At the WC level, Ca2PtO4 (Cmmm) shows a calculated smallest direct gap of 1.649 eV.

At the SOGGA11-X level, Au2HPS4 (P1) shows a calculated smallest direct gap of 4.978 eV.